DFT results

[r2SCAN+rVV10] Ca1 O2 Zn1 (No. 62): formation enthalpy = -2.45 eV atom⁻¹
[SCAN] polar orthorhombic ZrO2: formation enthalpy = -3.77 eV atom⁻¹ [observed: ZrO2 (monoclinic, P21/c): formation enthalpy -1100.6 kJ/mol (298 K)]
[r2SCAN meta-GGA] rutile VO2: formation enthalpy = -2.62 eV atom⁻¹ [observed: formation enthalpy -713 kJ/mol (tetragonal)]
[r2SCAN meta-GGA] Hf2 In3 Zr3 (No. 71): formation enthalpy = -0.33 eV atom⁻¹
[r2SCAN meta-GGA] Cu4 Mn1 Pd3 (No. 25): formation enthalpy = -0.20 eV atom⁻¹
[HSE06 hybrid DFT] InO (I4/mmm): formation enthalpy = -1.37 eV atom⁻¹
[r2SCAN meta-GGA] Tl2MgSiTe4 (I-42m): formation enthalpy = -0.49 eV atom⁻¹
[r2SCAN meta-GGA] Ag1 Cs2 S4 V1 (No. 70): formation enthalpy = -1.17 eV atom⁻¹